Relaxed structures from a DFT study of these cases:
- an O vacancy with added F near the interface of HfO2/SiO2 on Si(001) (model 2)
- an O vacancy near the interface of HfO2/SiO2 on Si(001) (model 2)

They can include metastable forms and reference structures, such as a clean host or a free molecule. Learned potentials proposed many of the starting structures, and made any amorphous part.

A periodic cell (FH4Hf33O129Si122, charge -1), relaxed in r2SCAN:
289
Lattice="10.8885 0 0 0 10.8885 0 -0.2638 -0.329 39.0348" pbc="T T T"
O 7.956 8.003 0.167
O 2.754 8.08 0.223
O 2.67 2.587 0.326
Si 9.03 9.19 0.543
Si 7.36 1.645 0.626
Si 1.663 6.908 0.579
Si 1.579 1.44 0.731
Si 8.98 3.455 0.707
Si 6.846 6.897 0.661
Si 3.852 9.204 0.723
Si 3.749 3.724 0.783
Si 10.787 8.042 1.715
Si 5.47 2.543 1.84
Si 10.779 2.552 1.948
Si 8.035 5.257 1.892
Si 2.68 10.742 2.025
Si 8.104 10.776 2.025
Si 2.631 5.329 2.051
Si 5.377 8.05 2.064
Si 9.471 6.661 3.181
Si 1.226 9.356 3.249
Si 4.101 1.224 3.298
Si 6.703 3.937 3.31
Si 1.219 3.962 3.328
Si 9.527 1.167 3.378
Si 4.033 6.646 3.389
Si 6.709 9.453 3.383
Si 2.675 2.596 4.624
Si 2.612 8.026 4.647
Si 8.125 8.026 4.617
Si 8.107 2.575 4.651
Si 5.377 5.273 4.721
Si 10.778 5.342 4.657
Si 10.852 10.698 4.718
Si 5.359 10.775 4.747
Si 1.34 1.214 6.012
Si 9.449 3.958 6.013
Si 1.274 6.671 6.028
Si 6.762 6.668 6.012
Si 3.971 9.381 6.032
Si 6.751 1.243 6.054
Si 3.999 3.933 6.062
Si 9.457 9.361 6.052
Si -0.044 2.594 7.344
Si 5.393 2.593 7.417
Si 2.637 5.32 7.397
Si 8.112 5.316 7.384
Si 5.362 8.018 7.363
Si 10.825 8.015 7.413
Si 2.653 10.745 7.411
Si 8.093 10.748 7.399
Si 4.031 1.209 8.749
Si 9.475 1.25 8.715
Si 1.287 3.948 8.748
Si 6.719 9.365 8.741
Si 6.767 3.974 8.759
Si 4.004 6.679 8.762
Si 9.459 6.662 8.767
Si 1.288 9.384 8.773
Si 2.681 2.589 10.076
Si 8.159 2.626 10.116
Si 5.406 5.333 10.095
Si 10.811 5.302 10.122
Si 8.086 8.024 10.114
Si 5.373 10.725 10.106
Si 10.78 10.755 10.078
Si 2.648 8.036 10.159
Si 1.273 1.23 11.377
Si 6.79 1.204 11.389
Si 4.089 3.928 11.419
Si 1.255 6.653 11.5
Si 6.748 6.668 11.507
Si 4.026 9.405 11.53
Si 9.421 9.413 11.468
Si 9.487 3.985 11.563
Si 2.695 5.265 12.743
Si 2.572 -0.085 12.786
Si 8.062 -0.1 12.848
Si 5.465 2.525 12.75
Si 0.03 2.573 12.824
Si 10.722 8.018 12.84
Si 8.069 5.329 12.946
Si 5.431 8.05 12.892
Si 9.513 1.243 14.145
Si 3.979 1.289 14.088
Si 3.991 6.647 14.116
Si 1.247 9.372 14.118
Si 6.736 3.845 14.247
Si 1.432 3.893 14.176
Si 9.349 6.751 14.33
Si 6.679 9.517 14.324
Si 0.55 5.885 14.929
Si 4.971 4.926 15.331
Si 3.397 3.153 15.422
Si 2.739 8.137 15.403
Si 4.857 10.545 15.523
Si 10.658 10.575 15.456
Si 8.328 2.651 15.584
Si 8.3 8.496 15.69
O 3.857 9.302 15.848
F 9.274 3.823 16.133
O 9.524 9.527 16.059
H 0.423 0.323 16.635
O 0.577 5.495 16.559
H 5.291 5.257 16.752
O 7.969 1.801 16.938
O 2.208 7.628 16.885
O 5.028 0.391 16.996
O 3.771 2.722 17.01
O 7.578 8.319 17.19
Si 1.227 6.538 17.554
Si 4.614 1.674 17.903
O -0.012 7.338 18.232
Si 7.557 1.424 18.457
O 6.042 2.042 18.639
O 2.072 5.622 18.615
Si 7.565 9.068 18.625
O 7.535 10.68 18.578
O 3.555 1.456 19.153
O 3.907 7.377 19.166
O 4.155 9.922 19.45
O 6.324 8.489 19.538
O 8.862 8.567 19.484
O 8.614 2.019 19.554
Si 10.33 7.883 19.622
Si 3.044 6.148 19.768
Si 4.758 8.511 19.928
Si 3.621 0.309 20.252
O 4.123 5.096 20.317
O 0.556 8.759 20.339
O 10.454 3.777 20.603
O 9.961 6.574 20.584
Si 9.623 2.37 20.805
O 6.743 5.789 20.779
O 2.212 -0.14 20.982
O 10.706 1.122 20.994
O 2.013 6.561 20.987
Si 5.395 5.084 21.312
O 4.56 0.68 21.506
O 4.264 8.361 21.493
O 5.586 3.539 21.709
Hf 8.237 6.706 21.678
Hf 0.227 5.236 21.829
Hf 1.941 8.509 21.756
O 6.971 10.467 21.751
Si 0.991 0.534 21.931
O 8.77 2.418 22.2
O 9.101 8.638 22.265
Si 5.674 0.219 22.538
O 6.815 7.952 22.661
Si 7.695 9.352 22.692
O 0.654 10.019 22.726
O 9.152 5.438 22.803
O 5.064 5.734 22.829
O 1.626 1.595 22.928
O 0.552 7.358 23.019
O -0.024 3.745 23.113
O 2.037 5.014 23.164
O 6.069 1.488 23.486
Hf 5.39 3.524 23.641
Hf 4.906 7.712 23.635
O 2.904 8.198 23.573
O 5.376 9.986 23.71
Hf 9.095 3.318 23.928
Hf 1.609 3.189 24.142
Hf 10.357 8.859 24.058
O 8.119 10.046 24.095
O 3.671 2.769 24.331
O 7.184 3.982 24.299
Hf 1.945 6.556 24.497
O 8.938 7.721 25.013
Hf 6.674 0.364 25.241
O -0.135 2.404 25.228
O 3.809 6.525 25.196
O 8.255 1.848 25.282
O 6.138 7.494 25.302
O 0.639 5.225 25.389
O 0.069 10.255 25.444
O 0.647 7.829 25.661
O 5.203 4.331 25.885
O 9.09 4.473 25.939
Hf 9.956 6.332 26.148
O 5.826 1.915 26.184
O 2.042 3.334 26.163
Hf 9.796 0.825 26.299
Hf 3.905 2.677 26.438
Hf 7.166 3.574 26.412
Hf 7.481 8.538 26.474
O 5.706 9.997 26.46
O 8.206 10.466 26.566
Hf 5.16 6.253 26.761
Hf 0.218 3.703 27.039
O 3.303 0.881 27.21
Hf 1.205 9.435 27.165
O 3.086 8.721 27.293
O 6.845 5.214 27.54
O 8.944 7.535 27.513
O 9.719 2.319 27.696
O 0.047 0.042 27.902
O -0.173 5.548 27.894
O 6.237 7.742 27.869
O 3.811 6.107 28.246
Hf 4.503 10.068 28.151
O 7.244 2.78 28.32
O 3.842 3.379 28.346
O 1.105 2.685 28.535
O 0.745 8.049 28.519
O 6.451 10.064 29.106
Hf 2.825 1.718 29.163
Hf 2.721 7.612 29.249
O 2.357 10.212 29.202
Hf 9.917 7.118 29.313
O 4.632 0.826 29.386
Hf 10.478 1.364 29.456
Hf 7.158 4.477 29.533
O 8.601 0.711 29.627
Hf 6.605 1.25 29.57
O 4.415 8.561 29.67
O 8.863 5.433 29.76
Hf 6.368 8.075 29.919
Hf 4.097 4.66 30.005
O 5.893 5.982 30
O 8.509 8.376 30.109
O 5.658 3.157 30.271
O 1.421 1.231 30.528
O 2.682 5.951 30.509
O 2.895 3.166 30.828
O 10.485 10.408 30.797
O 10.455 2.834 31.049
O -0.168 6.435 31.015
O 1.858 8.199 31.06
Hf 1.62 10.169 31.19
Hf 8.506 10.273 31.242
O 7.841 3.795 31.382
O 7.018 1.087 31.508
Hf 9.689 4.709 31.578
O 6.744 9.194 31.682
Hf 1.353 2.697 32.035
O 4.926 4.69 32.147
O 3.372 10.399 32.053
Hf 1.552 6.515 32.248
Hf 6.148 2.845 32.328
O 0.799 4.572 32.484
O 5.401 7.382 32.56
O 1.108 0.706 32.923
O 4.721 1.581 32.923
Si 4.749 5.979 33.145
Si 6.174 8.707 33.13
O 8.846 10.326 33.213
Si 4.186 0.116 33.298
O 9.002 5.392 33.282
O 3.188 6.245 33.353
O 0.585 7.614 33.576
O 5.268 9.881 33.77
O 6.597 3.327 34.179
O 7.401 8.41 34.154
Si 1.657 0.905 34.434
O 1.586 2.605 34.374
O 5.626 5.761 34.473
O 3.143 0.326 34.564
Si 8.544 9.525 34.589
Si 9.252 5.154 34.849
O 10.197 3.819 34.989
Si 0.049 7.653 35.085
Si 6.415 4.547 35.2
O 9.914 8.906 35.214
Si 0.808 3.571 35.52
O 10.055 6.368 35.516
O 0.745 0.394 35.648
O 1.642 4.909 35.739
O 7.889 4.995 35.691
O 7.894 10.393 35.809
O 1.35 7.554 36.085
O 5.5 4.259 36.495
Si 1.948 6.177 36.73
O 0.738 2.671 36.857
O 3.567 6.19 36.897
Si 0.223 1.135 37.006
O 9.511 1.097 37.074
Si 8.342 -0.013 37.287
Si 4.695 5.196 37.537
O 7.115 0.687 38.101
O 1.167 5.892 38.135
O 8.995 9.656 38.154
O 0.844 0.463 38.325
H 9.092 3.51 38.354
O 3.927 4.13 38.448
O 5.768 6.073 38.367
H 4.218 9.471 38.55

A periodic cell (FH4Hf33O129Si122, charge -1), relaxed in r2SCAN:
289
Lattice="10.8885 0 0 0 10.8885 0 -0.2638 -0.329 39.0348" pbc="T T T"
O 7.951 7.994 0.184
O 2.742 8.068 0.245
O 2.667 2.58 0.342
Si 7.357 1.635 0.637
Si 1.65 6.895 0.596
Si 9.024 9.182 0.557
Si 1.578 1.427 0.732
Si 8.974 3.444 0.72
Si 6.841 6.887 0.673
Si 3.843 9.19 0.737
Si 3.745 3.718 0.798
Si 10.776 8.026 1.735
Si 5.463 2.528 1.853
Si 8.027 5.244 1.905
Si 10.772 2.534 1.955
Si 2.671 10.729 2.036
Si 8.092 10.764 2.04
Si 2.617 5.315 2.069
Si 5.367 8.034 2.077
Si 9.46 6.641 3.202
Si 4.091 1.207 3.312
Si 1.204 3.943 3.344
Si 6.695 3.923 3.322
Si 1.218 9.342 3.263
Si 9.518 1.153 3.39
Si 4.022 6.633 3.404
Si 6.697 9.437 3.398
Si 2.661 2.576 4.637
Si 8.11 8.006 4.631
Si 8.098 2.561 4.665
Si 5.364 5.255 4.73
Si 10.758 5.315 4.683
Si 2.603 8.012 4.665
Si 10.841 10.681 4.729
Si 5.345 10.756 4.766
Si 1.325 1.195 6.027
Si 6.745 6.648 6.025
Si 1.261 6.651 6.038
Si 6.74 1.229 6.064
Si 3.986 3.915 6.07
Si 9.426 3.932 6.053
Si 9.444 9.343 6.06
Si 3.958 9.364 6.061
Si 5.377 2.575 7.426
Si 10.827 2.555 7.376
Si 2.621 5.295 7.404
Si 8.074 5.295 7.417
Si 5.352 7.992 7.386
Si 10.807 7.994 7.421
Si 2.633 10.731 7.436
Si 8.082 10.731 7.404
Si 6.713 9.356 8.748
Si 4.02 1.2 8.764
Si 9.455 1.207 8.755
Si 1.276 3.923 8.762
Si 6.728 3.944 8.8
Si 3.987 6.644 8.778
Si 9.438 6.647 8.777
Si 1.259 9.364 8.792
Si 2.665 2.57 10.104
Si 8.137 2.595 10.139
Si 10.778 5.265 10.119
Si 8.082 8.022 10.128
Si 5.37 10.718 10.11
Si 10.749 10.696 10.138
Si 5.343 5.288 10.154
Si 2.632 8.013 10.157
Si 1.253 1.207 11.387
Si 6.778 1.177 11.422
Si 4.02 3.892 11.523
Si 1.221 6.63 11.472
Si 6.73 6.661 11.48
Si 4.013 9.391 11.505
Si 9.477 3.951 11.575
Si 9.383 9.367 11.571
Si 0.002 2.518 12.849
Si 5.479 2.503 12.812
Si 2.58 5.264 12.806
Si 2.575 10.776 12.769
Si 8.067 -0.069 12.933
Si 8.035 5.318 12.907
Si 10.724 7.935 12.891
Si 5.421 8.049 12.852
Si 3.973 1.233 14.105
Si 3.999 6.638 14.057
Si 1.221 9.39 14.108
Si 9.422 1.367 14.272
Si 6.787 3.845 14.274
Si 1.34 3.87 14.281
Si 6.654 9.473 14.326
Si 9.352 6.625 14.387
Si 4.963 4.92 15.287
Si 2.747 8.122 15.329
Si 3.402 3.126 15.411
Si 10.355 4.713 15.441
Si 10.601 10.599 15.439
Si 4.829 10.471 15.556
Si 8.287 8.435 15.678
Si 8.483 3.093 15.844
O 3.801 9.237 15.95
O 9.508 9.478 15.99
O 1.977 7.231 16.473
H 0.405 0.243 16.65
H 5.21 5.279 16.713
O 8.295 1.804 16.947
O 0.16 5.186 16.867
O 5.048 0.334 17.001
O 3.858 2.707 16.973
F 8.009 4.217 17.004
O 7.584 8.289 17.182
Si 1.065 6.353 17.46
Si 4.707 1.668 17.87
O 0.029 7.397 18.152
Si 7.695 1.431 18.395
O 6.164 2.037 18.517
O 2.058 5.58 18.506
O 7.621 10.673 18.528
Si 7.574 9.066 18.601
O 3.857 7.392 19.025
O 3.656 1.491 19.133
O 4.104 9.919 19.369
O 6.294 8.521 19.482
O 8.837 8.493 19.491
O 8.661 1.99 19.586
Si 3.028 6.142 19.65
Si 10.356 7.88 19.565
Si 4.718 8.505 19.824
Si 3.653 0.317 20.204
O 4.136 5.129 20.221
O 0.556 8.779 20.293
O 10.019 6.556 20.506
O 10.511 3.74 20.604
O 6.746 5.788 20.715
Si 9.668 2.342 20.812
O 2.005 6.545 20.881
O 2.249 -0.118 20.95
O 10.742 1.091 20.995
Si 5.392 5.088 21.239
O 4.622 0.654 21.439
O 4.228 8.325 21.385
O 5.571 3.541 21.648
Hf 8.254 6.731 21.553
Hf 1.973 8.484 21.683
Hf 0.239 5.236 21.793
O 7.027 10.481 21.793
Si 1.036 0.521 21.922
O 8.816 2.387 22.208
O 9.114 8.661 22.288
Si 5.682 0.2 22.525
O 6.812 7.924 22.578
O 9.141 5.461 22.692
Si 7.683 9.316 22.718
O 0.719 9.993 22.704
O 5.062 5.724 22.767
O 1.642 1.593 22.927
O 0.583 7.324 22.96
O -0.028 3.793 23.135
O 2.065 5 23.116
O 6.031 1.473 23.489
O 2.917 8.168 23.501
Hf 5.395 3.561 23.584
Hf 4.921 7.717 23.586
O 5.317 9.937 23.637
Hf 9.099 3.309 23.919
Hf 10.423 8.814 24.011
Hf 1.611 3.193 24.127
O 7.981 9.921 24.196
O 3.69 2.82 24.316
O 7.189 3.974 24.266
Hf 1.983 6.535 24.45
O 8.991 7.676 24.951
O -0.134 2.395 25.207
O 3.834 6.541 25.167
O 6.155 7.515 25.241
Hf 6.659 0.399 25.256
O 8.261 1.847 25.27
O 0.687 5.213 25.376
O 0.042 10.225 25.419
O 0.691 7.811 25.608
O 5.228 4.381 25.858
O 9.103 4.481 25.905
O 2.042 3.303 26.15
Hf 10.001 6.325 26.123
O 5.835 1.958 26.201
Hf 9.808 0.821 26.292
Hf 3.934 2.757 26.412
Hf 7.175 3.607 26.393
Hf 7.56 8.563 26.354
O 5.68 10.042 26.435
O 8.204 10.502 26.592
Hf 5.193 6.313 26.739
Hf 0.226 3.695 27.024
Hf 1.204 9.407 27.14
O 3.106 8.798 27.218
O 3.351 0.983 27.269
O 6.859 5.242 27.524
O 9.004 7.574 27.453
O 9.741 2.312 27.686
O 6.331 7.787 27.789
O 0.093 0.052 27.881
O -0.181 5.528 27.876
Hf 4.492 10.145 28.13
O 3.856 6.223 28.243
O 7.265 2.811 28.305
O 3.877 3.521 28.317
O 1.118 2.734 28.543
O 0.765 7.997 28.469
O 6.474 10.143 29.06
Hf 2.91 1.907 29.175
O 2.342 10.031 29.209
Hf 9.941 7.119 29.283
Hf 2.74 7.732 29.27
O 4.616 0.852 29.449
Hf 10.532 1.372 29.446
Hf 7.178 4.504 29.513
Hf 6.618 1.284 29.567
O 4.488 8.616 29.625
O 8.63 0.776 29.656
O 8.88 5.452 29.752
Hf 6.444 8.148 29.816
Hf 4.149 4.804 29.996
O 5.95 6.056 29.979
O 8.578 8.442 30.052
O 5.656 3.215 30.25
O 1.527 1.253 30.491
O 2.729 6.05 30.522
O 2.911 3.295 30.811
O 10.521 10.477 30.8
O 10.507 2.84 31.041
O -0.148 6.432 30.995
O 1.828 8.226 31.096
Hf 1.654 10.194 31.189
Hf 8.54 10.314 31.242
O 7.86 3.796 31.356
O 6.999 1.109 31.51
Hf 9.709 4.71 31.566
O 6.8 9.168 31.65
Hf 1.4 2.729 32.023
O 4.968 4.775 32.128
O 3.404 10.377 32.063
Hf 6.141 2.89 32.303
Hf 1.556 6.528 32.257
O 0.807 4.583 32.49
O 5.334 7.467 32.641
O 4.654 1.66 32.849
O 1.154 0.744 32.91
Si 6.194 8.76 33.112
Si 4.744 6.027 33.171
O 8.867 10.353 33.216
Si 4.211 0.172 33.268
O 9.014 5.378 33.274
O 3.172 6.221 33.381
O 0.578 7.605 33.592
O 5.368 10.01 33.726
O 7.412 8.437 34.144
O 6.566 3.333 34.169
Si 1.694 0.932 34.427
O 1.609 2.629 34.38
O 5.628 5.777 34.49
O 3.185 0.362 34.554
Si 8.555 9.543 34.588
Si 9.252 5.148 34.845
O 10.204 3.819 34.996
Si 0.04 7.652 35.097
Si 6.404 4.548 35.2
O 9.919 8.917 35.221
Si 0.815 3.576 35.526
O 10.036 6.371 35.52
O 0.779 0.405 35.635
O 7.888 4.975 35.682
O 1.638 4.918 35.755
O 7.903 10.4 35.817
O 1.335 7.555 36.106
O 5.491 4.259 36.499
Si 1.939 6.18 36.748
O 0.748 2.67 36.861
O 3.558 6.191 36.923
Si 0.245 1.13 36.999
O 9.534 1.081 37.079
Si 8.356 -0.018 37.295
Si 4.69 5.192 37.547
O 7.13 0.686 38.111
O 1.156 5.885 38.151
O 8.996 9.648 38.171
O 0.865 0.454 38.319
H 9.084 3.496 38.365
O 5.768 6.065 38.376
O 3.93 4.125 38.467
H 4.208 9.454 38.562

A periodic cell (FH4Hf33O129Si122, net moment 1 μB), relaxed in r2SCAN:
289
Lattice="10.8885 0 0 0 10.8885 0 -0.2638 -0.329 39.0348" pbc="T T T"
O 2.734 8.047 0.243
O 7.943 7.973 0.181
O 2.656 2.56 0.335
Si 9.014 9.163 0.543
Si 7.344 1.613 0.626
Si 1.642 6.874 0.578
Si 1.566 1.407 0.719
Si 8.963 3.422 0.706
Si 6.832 6.867 0.663
Si 3.838 9.17 0.722
Si 3.736 3.697 0.78
Si 10.767 8.003 1.717
Si 5.451 2.506 1.838
Si 10.761 2.513 1.943
Si 8.018 5.221 1.892
Si 2.662 10.708 2.019
Si 8.082 10.742 2.03
Si 2.607 5.293 2.054
Si 5.359 8.014 2.067
Si 9.452 6.618 3.186
Si 1.21 9.318 3.242
Si 4.081 1.184 3.296
Si 1.196 3.922 3.33
Si 6.684 3.9 3.304
Si 9.51 1.131 3.377
Si 4.013 6.61 3.388
Si 6.688 9.415 3.388
Si 8.084 2.537 4.645
Si 2.651 2.551 4.621
Si 2.592 7.988 4.646
Si 8.102 7.98 4.615
Si 5.355 5.23 4.713
Si 10.748 5.292 4.668
Si 10.834 10.652 4.71
Si 5.334 10.734 4.751
Si 1.316 1.165 6.007
Si 6.732 1.205 6.046
Si 9.41 3.907 6.031
Si 1.253 6.628 6.02
Si 6.736 6.62 6.008
Si 3.946 9.339 6.042
Si 9.439 9.314 6.042
Si 3.979 3.888 6.052
Si 10.807 2.52 7.345
Si 5.371 2.549 7.409
Si 2.612 5.268 7.381
Si 8.065 5.271 7.403
Si 5.34 7.963 7.363
Si 10.801 7.968 7.408
Si 2.623 10.704 7.42
Si 8.075 10.702 7.38
Si 4.017 1.167 8.744
Si 9.444 1.172 8.737
Si 1.257 3.888 8.715
Si 6.708 9.324 8.716
Si 6.719 3.919 8.786
Si 3.976 6.62 8.758
Si 9.434 6.619 8.766
Si 1.251 9.339 8.781
Si 2.639 2.54 10.055
Si 8.128 2.562 10.119
Si 10.779 5.221 10.091
Si 5.33 5.266 10.136
Si 2.623 7.985 10.144
Si 8.072 7.999 10.107
Si 5.37 10.676 10.084
Si 10.738 10.669 10.132
Si 6.761 1.15 11.399
Si 1.259 1.175 11.366
Si 1.211 6.588 11.446
Si 3.964 3.877 11.47
Si 9.483 3.904 11.55
Si 6.719 6.643 11.461
Si 4.02 9.356 11.487
Si 9.37 9.337 11.567
Si 5.391 2.456 12.732
Si 2.584 10.743 12.743
Si 0.044 2.51 12.838
Si 2.579 5.255 12.807
Si 8.023 -0.11 12.932
Si 8.045 5.278 12.861
Si 10.698 7.859 12.866
Si 5.423 8.025 12.856
Si 1.279 9.263 14.018
Si 3.939 1.217 14.11
Si 6.681 3.839 14.088
Si 4.03 6.594 14.074
Si 9.568 1.186 14.211
Si 1.339 3.875 14.299
Si 6.631 9.46 14.346
Si 9.291 6.584 14.39
Si 4.981 4.857 15.299
Si 2.789 8.091 15.343
Si 3.379 3.105 15.437
Si 10.717 10.402 15.413
Si 10.383 4.779 15.495
Si 4.818 10.49 15.579
Si 8.253 8.406 15.687
O 3.802 9.243 15.945
O 9.539 9.378 15.949
Si 9.382 2.626 16.072
O 1.984 7.29 16.511
H 0.532 0.005 16.621
H 5.319 5.224 16.704
O 0.197 5.272 16.888
O 5.012 0.36 17.02
F 10.705 2.295 16.953
O 3.804 2.703 16.997
O 8.171 2.168 17.067
O 7.559 8.326 17.188
Si 1.099 6.418 17.531
Si 4.65 1.675 17.916
O 0.051 7.429 18.228
O 7.624 -0.124 18.416
Si 7.646 1.523 18.469
O 2.109 5.635 18.541
O 6.098 2.062 18.577
Si 7.587 9.151 18.594
O 3.891 7.455 19.072
O 3.604 1.521 19.174
O 8.896 8.663 19.427
O 4.12 9.98 19.424
O 6.32 8.614 19.49
Si 10.346 7.952 19.623
O 8.619 2.032 19.656
Si 3.054 6.214 19.706
Si 4.748 8.57 19.879
Si 3.63 0.359 20.266
O 4.16 5.199 20.273
O 0.563 8.832 20.339
O 10.454 3.837 20.61
O 9.958 6.635 20.563
O 6.77 5.847 20.776
Si 9.652 2.424 20.87
O 2.007 6.611 20.912
O 2.228 -0.079 20.997
O 10.739 1.184 21.046
Si 5.409 5.153 21.3
O 4.268 8.384 21.438
O 4.596 0.711 21.499
O 5.577 3.602 21.688
Hf 8.263 6.74 21.709
Hf 1.955 8.547 21.75
O 7.005 10.511 21.73
Hf 0.252 5.289 21.843
Si 1.021 0.582 21.972
O 9.128 8.671 22.242
O 8.788 2.471 22.25
Si 5.713 0.259 22.53
O 6.842 8.003 22.658
Si 7.732 9.4 22.676
O 0.684 10.054 22.739
O 9.199 5.487 22.83
O 5.086 5.795 22.817
O 1.667 1.627 22.974
O 0.578 7.401 22.999
O 0.012 3.772 23.098
O 2.055 5.075 23.143
O 6.101 1.531 23.473
Hf 5.422 3.558 23.629
Hf 4.938 7.753 23.639
O 2.937 8.238 23.552
O 5.419 10.023 23.698
Hf 9.138 3.381 23.965
Hf 10.374 8.91 24.069
O 8.179 10.108 24.065
Hf 1.64 3.249 24.152
O 3.698 2.83 24.325
O 7.209 4.028 24.298
Hf 1.968 6.608 24.493
O 8.957 7.768 25.016
Hf 6.711 0.403 25.237
O -0.111 2.457 25.237
O 3.831 6.566 25.188
O 8.279 1.896 25.294
O 6.161 7.528 25.302
O 0.661 5.263 25.372
O 0.096 10.299 25.451
O 0.668 7.872 25.646
O 5.223 4.364 25.883
O 9.108 4.523 25.95
O 5.846 1.947 26.168
O 2.069 3.381 26.169
Hf 9.983 6.379 26.15
Hf 9.82 0.868 26.304
Hf 3.927 2.705 26.435
Hf 7.179 3.612 26.414
Hf 7.491 8.57 26.49
O 5.735 10.034 26.452
O 8.233 10.496 26.55
Hf 5.172 6.282 26.764
Hf 0.243 3.744 27.049
O 3.315 0.905 27.199
Hf 1.236 9.486 27.183
O 3.109 8.739 27.291
O 6.856 5.248 27.546
O 8.953 7.558 27.518
O 9.737 2.363 27.702
O 0.061 0.085 27.908
O -0.139 5.593 27.892
O 6.234 7.774 27.871
Hf 4.526 10.085 28.144
O 3.823 6.125 28.245
O 7.253 2.807 28.316
O 3.864 3.397 28.344
O 1.125 2.721 28.539
O 0.757 8.085 28.515
O 6.47 10.084 29.102
Hf 2.839 1.738 29.155
Hf 2.734 7.631 29.247
O 2.362 10.236 29.182
Hf 9.932 7.144 29.319
O 4.645 0.842 29.378
Hf 10.485 1.4 29.46
Hf 7.173 4.501 29.535
O 8.611 0.736 29.624
Hf 6.616 1.274 29.567
O 4.423 8.586 29.673
O 8.885 5.449 29.754
Hf 6.374 8.093 29.927
Hf 4.109 4.678 30.006
O 5.905 6.004 30.004
O 8.516 8.395 30.113
O 5.671 3.175 30.271
O 1.433 1.253 30.522
O 2.694 5.971 30.508
O 2.908 3.184 30.826
O 10.492 10.431 30.796
O -0.164 6.461 31.025
O 10.467 2.857 31.053
O 1.865 8.22 31.056
Hf 1.625 10.19 31.182
Hf 8.513 10.293 31.239
O 7.851 3.817 31.383
O 7.027 1.105 31.506
Hf 9.698 4.731 31.583
O 6.746 9.215 31.683
Hf 1.367 2.716 32.032
O 3.378 10.421 32.046
O 4.934 4.705 32.148
Hf 1.563 6.535 32.248
Hf 6.156 2.858 32.326
O 0.811 4.59 32.486
O 5.409 7.394 32.558
O 1.111 0.717 32.912
O 4.729 1.596 32.929
Si 4.755 5.993 33.146
Si 6.176 8.721 33.128
O 8.854 10.333 33.214
Si 4.19 0.131 33.296
O 9.006 5.403 33.29
O 3.195 6.261 33.357
O 0.594 7.619 33.589
O 5.269 9.892 33.77
O 6.608 3.339 34.177
O 7.403 8.415 34.15
Si 1.654 0.907 34.425
O 1.579 2.607 34.376
O 5.625 5.772 34.48
O 3.141 0.334 34.561
Si 8.548 9.525 34.583
Si 9.249 5.16 34.856
O 10.187 3.819 34.999
Si 0.049 7.653 35.092
Si 6.416 4.555 35.199
O 9.914 8.906 35.221
Si 0.798 3.565 35.521
O 10.058 6.368 35.527
O 0.736 0.391 35.635
O 1.637 4.9 35.743
O 7.885 5.007 35.701
O 7.893 10.386 35.81
O 1.345 7.55 36.103
O 5.493 4.25 36.489
Si 1.936 6.166 36.732
O 0.728 2.66 36.86
O 3.553 6.175 36.918
Si 0.218 1.122 36.996
O 9.507 1.079 37.095
Si 8.338 -0.033 37.287
Si 4.683 5.174 37.534
O 7.105 0.658 38.108
O 1.149 5.866 38.136
O 8.982 9.633 38.164
O 0.844 0.439 38.313
H 9.076 3.481 38.356
O 5.754 6.047 38.376
O 3.926 4.102 38.454
H 4.206 9.432 38.548
